crystal & space group & case & method & remark & result \\
\hline
monoclinic zirconium(IV) oxide & No. 14 & fluorine-strontium pair (F(i)–Sr(Zr)), charge -3, atom: F with 3 Zr at 2.23 to 2.80 Å, 8 O at 2.39 to 2.85 Å and 1 Sr at 2.49 Å, part of the defect & PBEsol ΔSCF on r2SCAN geometries & such values missed their lab check, which had only other elements & F 1s core-level binding energy shift relative to substitutional F on the O site in charge state +1 -2.07 eV \\
clean (-111)-oriented monoclinic HfO2 surface & - & F atom (bonded to Hf of the surface) of reacted ClF3 (split into ClF (on O) and 2 × F (on Hf)), surface coverage 0.76 nm⁻² & PBEsol ΔSCF on r2SCAN+rVV10 geometries & not checked against measurements; other products may be lower & ΔBE F 1s vs. gaseous ClF3 reference averaged over 3 F atoms bonded to Cl -3.36 eV \\
Ge(100)-(2×1):H,OH with one of each on every dimer and all OH along the same edge of the row & - & F atom (in F5W; bonded to W; accepting an H bond from O; one of 4 alike) of the adsorbed product of the step O-H* + WF6 → O-WF5* + HF, surface coverage 0.78 nm⁻² & HSE06 ΔSCF on r2SCAN+rVV10 geometries & not checked against measurements; the product may have lower forms; less sure, as electrons probably drifted into a level that the hole pulls down & F 1s XPS chemical shift referenced to the F atom bonded to W in the free WF6 molecule -3.11 eV \\
Si(100)-(2×1), with one OH and one H on each dimer, and every OH on the same side of the row & - & F atom (in F2Si; bonded to Si; one of 2 alike) of reacted SiF2 (turned into F2HOSi (with OH from the slab, on Si)), coverage 0.85 per nm² & r2SCAN ΔSCF on r2SCAN+rVV10 geometries & not checked against measurements; the surface is metastable, as it has a lower form; other products may be lower & F 1s XPS chemical shift referenced to the F atom bonded to Si in the free SiF2 molecule -2.47 eV; F 1s BE shift, initial-state part (reference: F bonded to Si in gas-phase SiF2) -0.74 eV; electronic relaxation part of the fluorine 1s XPS shift, referenced to F attached to Si in SiF2 vapour -1.73 eV \\